Simulation summary

| formula | space group | functional | total magnetic moment per atom [μ_B/atom] |
|---|---|---|---|
| Ag2Mo4S9 | P2_1 | HSE06+D3 | 0.00 |
| PbMgO3 | R3c | DFT (r2SCAN) | 0.00 |
| RbSi5P3 | Pmmn | r²SCAN+rVV10 | 0.00 |
| Pt4CuAu4Hg3 | P3m1 | DFT (r2SCAN) | 0.00 |
| Pt2As | I4/mmm | DFT (r2SCAN) | 0.00 |
| Cs6Pb6Ti4Si2O21 | P-31m | DFT (r2SCAN) | 0.00 |
| HfTi4Ni15 | P63/mmc | DFT (r2SCAN) | 0.00 |
| TaNb2N3 | R32 | DFT (r2SCAN) | 0.00 |